* monoclinic HfO₂, niobium substitutional on hafnium complexed with a lanthanum substitutional on hafnium, charge +2, spin 1, about C1 symmetry, nucleus: Hf with 7 O at 2.00 to 2.42 Å, 7.44 Å from the atom with the most spin: HSE06 (remark: the isotropic part lacks core polarization) isotropic hyperfine coupling constant of ¹⁷⁷Hf -12.6 MHz, ¹⁷⁷Hf anisotropic hyperfine parameter b (A∥ = a + 2b) 0.51 MHz